First-principles data

Q: What does HSE06 on r2SCAN geometries give for an In atom (bonded to 6 O; 3.38 Å from the defect) (the lower in coupling of 2 such) at an O vacancy (charge 0; the missing O was bonded to 2 In and 1 Ga; nearest metals In at 1.7 Å, Ga at 1.9 Å, In at 2.4 Å, In at 3.4 Å and In at 3.4 Å) in amorphous oxide of In and Ga in the atomic ratio 2:1 (remark: such values missed their lab check, which had only other elements; a learned potential made the glass; it may ionize in a larger cell)?
A: The nuclear quadrupole interaction constant C_Q(¹¹⁵In) is -60 MHz.

Q: What does HSE06 on r2SCAN geometries give for a Ga atom (bonded to 4 O and 1 H; to 4 O without the defect; 2.12 Å from the defect) at interstitial H (charge -1; as H on metal; nearest metals Ga at 1.6 Å, Ga at 2.1 Å, In at 3.1 Å, Ga at 3.3 Å and Ga at 3.4 Å) in amorphous InGaZnO_x (In/Ga/Zn molar ratio 1/4/1) (remark: such values missed their lab check; a learned potential made the glass; usually not the lowest form at this charge; includes a lasting rearrangement of the glass)?
A: The ⁷¹Ga QCC (C_Q) is 24.8 MHz.

Q: What does HISS give for Bi at the La position (Bi(La)) in A-La2O3 (net spin 1 μB at charge +1 and 0 μB at charge 0) (remark: one charge is never the lowest (negative U); the host itself traps this carrier about as well; this method missed its lab check)?
A: The charge-state transition level (+/0) referenced to the VBM is 1.27 eV and the charge-state transition level (+/0) under the CBM is 4.62 eV.

Q: What does r2SCAN+rVV10 give for the band of the antisymmetric W-F stretch of F bonded to W (the higher in wavenumber of 2 such; 2 modes per cell) at the reacting site after the step O-WF5* + H2O → O-WF4(OH)* + HF (earlier: WF6 binds at O-H and loses F as HF) on amorphous InGaZnO4 with 6.9 OH/nm² (1.2 nm² cell) (remark: not checked against measurements; one small patch, and a learned potential made the glass; the product may have lower forms; less sure, as it couples to atoms that were held)?
A: The out-of-plane IR intensity per cell is 19 km/mol.